Calculated properties

Task: estimate the PBEsol ΔSCF on r2SCAN+rVV10 geometries result for a C atom (in CH3O2; bonded to 2 H and 2 O) of reacted HCOOH (turned into CH3O2 (with H from the slab, on Si)) on Si(110), with one H on each top Si atom (coverage 0.80 per nm²) (remark: other products may be lower).
Answer: BE(C 1s) relative to E_vac of the surface prior to adsorption (single-line experimental calibration) 292.50 eV

Task: estimate the HSE06 ΔSCF on r2SCAN+rVV10 geometries result for a C atom (bonded to H and 2 C) of intact adsorbed acetylacetone (enol) on bare α-Al2O3(1-102) (coverage 0.82 per nm²) (remark: at best metastable, as a reacted form is lower).
Answer: BE(C 1s) relative to E_vac of the surface prior to adsorption (single-line experimental calibration) 290.93 eV

Task: estimate the PBEsol ΔSCF on r2SCAN+rVV10 geometries result for a C atom (bonded to 3 H and C) of intact adsorbed RuCpEt(CO)2 on Cu(111) (clean surface) (coverage 1.14 × 10¹⁴ cm⁻²) (remark: its lab check passed, but had no case like this).
Answer: C 1s binding energy (referenced to the Fermi level, calibrated to one measured line) 284.29 eV

Q: What does r2SCAN ΔSCF on r2SCAN+rVV10 geometries give for a C atom (bonded to O and Mo; C-O 1.13 Å, C-Mo 2.14 Å) of intact adsorbed Mo(CO)6 on clean β-Si3N4(0001) slab (coverage 0.67 × 10¹⁴ cm⁻²) (remark: its lab check passed, but had no case like this; the surface is metastable, as it has a lower form; at best metastable, as a reacted form is lower; less sure, as electrons probably drifted into a level that the hole pulls down)?
A: The BE(C 1s) relative to E_vac of the surface prior to adsorption (single-line experimental calibration) is 293.19 eV.

Task: estimate the r2SCAN ΔSCF on r2SCAN+rVV10 geometries result for a C atom (bonded to 3 H and C; one of 4 alike) of intact adsorbed Hf(NEtMe)4 on hydroxylated m-HfO2(-111) surface with terminal OH, bridging OH and H2O coverages of 2.3, 2.3 and 2.3 nm⁻² (coverage 0.76 × 10¹⁴ cm⁻²) (remark: its lab check passed, but had no case like this; at best metastable, as a reacted form is lower; a bond of the surface opens).
Answer: BE(C 1s) relative to E_vac of the surface prior to adsorption (single-line experimental calibration) 289.61 eV

Q: What does PBEsol ΔSCF on r2SCAN+rVV10 geometries give for a C atom (bonded to 3 H and C) of intact adsorbed EtCOOH on bare Ge(100), with buckled dimers (p(2×2)) (coverage 0.78 per nm²)?
A: The BE(C 1s) relative to E_vac of the surface prior to adsorption (single-line experimental calibration) is 290.12 eV.

Task: estimate the r2SCAN ΔSCF on r2SCAN+rVV10 geometries result for a C atom (in C4F3; bonded to F and C, and to Al of the surface) of reacted hexafluorobutadiene (split into 3 × F (on Al) and C4F3 (on Al and N)) on bare AlN (10-10) substrate (coverage 1.08 × 10¹⁴ cm⁻²) (remark: its lab check passed, but had no case like this; other products may be lower).
Answer: BE(C 1s) relative to E_vac of the surface prior to adsorption (single-line experimental calibration) 290.25 eV

Task: estimate the RPBE ΔSCF on r2SCAN+rVV10 geometries result for a C atom (bonded to O, and to 3 Co of the surface) of intact adsorbed CO on Co(0001) (clean surface) (coverage 1.19 × 10¹⁴ cm⁻²).
Answer: C 1s binding energy (referenced to the Fermi level, calibrated to one measured line) 285.13 eV